monoclinic HfO2 [P2_1/c], strontium–hydrogen defect pair (Sr_{Hf}–H_{i}), spin magnetic moments of 1 and 0 μB in charge states -2 and -3, respectively by r2SCAN (remark: one charge is never the lowest (negative U); the pair isn't bound at some charges; one vibration describes it poorly; the host also self-traps holes; such barriers missed their lab check, and real ones can be far lower) → Marcus capture barrier (hole capture at charge -3) 0.01 eV
Ge-I, substitutional selenium (Se_{Ge}), spin magnetic moments of 1 and 0 μB in charge states +1 and 0, respectively by r2SCAN (remark: depends on the cell's size; such barriers missed their lab check, and real ones can be far lower) → Marcus capture barrier (electron capture at charge +1) 0.95 eV, classical capture barrier from the configuration-coordinate curves (hole capture at charge 0) 1.33 eV
4H-SiC [P63mc], O on C's site next to a vacancy of Si, on the hexagonal site of C and the quasi-cubic site of Si, net spin 2 μB at charge 0 and 1 μB at charge -1 by HSE06 (remark: such barriers missed their lab check, and real ones can be far lower) → Marcus capture barrier (electron capture at charge 0) 0.53 eV, Marcus capture barrier (hole capture at charge -1) 2.02 eV
diamond cubic Si, substitutional nitrogen (N_{Si}), spin magnetic moments of 0 and 1 μB in charge states +1 and 0, respectively by HSE06 (remark: other motions may carry the capture; the carrier changes its orbital on the way; such barriers missed their lab check, and real ones can be far lower) → Marcus capture barrier (electron capture at charge +1) 0.06 eV
alpha-quartz SiO2, gold at an interstitial site (Au_{i}), spin magnetic moments of 1 and 0 μB in charge states +2 and +1, respectively by r2SCAN (remark: one charge would lose its carrier to a band; from an extrapolated curve; such barriers missed their lab check, and real ones can be far lower) → Marcus capture barrier (hole capture at charge +1) 0.26 eV
wurtzite AlN [P63mc], Y on Al's site next to a vacancy of Al, net spin 3 μB at charge 0 and 2 μB at charge -1 by HISS (remark: the spin is unsure; such barriers missed their lab check, and real ones can be far lower) → Marcus capture barrier (hole capture at charge -1) 0.80 eV
beta-Si3N4, substitutional osmium impurity at the silicon site (Os_{Si}), total magnetic moment 1 μB for q = -1 and 0 μB for q = -2, metastable configuration at q = -1 by HISS (remark: one charge is never the lowest (negative U); the spin is unsure; such barriers missed their lab check, and real ones can be far lower) → Marcus capture barrier (hole capture at charge -2) 0.71 eV
zinc-blende SiGe, manganese at an interstitial site (Mn_{i}), ordered-alloy cell, N↑ − N↓ equivalent to 5 μB with defect charge +2 and 4 μB with defect charge +1 by DD-r2SCAN (remark: such barriers missed their lab check, and real ones can be far lower) → Marcus capture barrier (electron capture at charge +2) 1.55 eV, classical capture barrier from the configuration-coordinate curves (hole capture at charge +1) 0.11 eV, Marcus capture barrier (hole capture at charge +1) 0.11 eV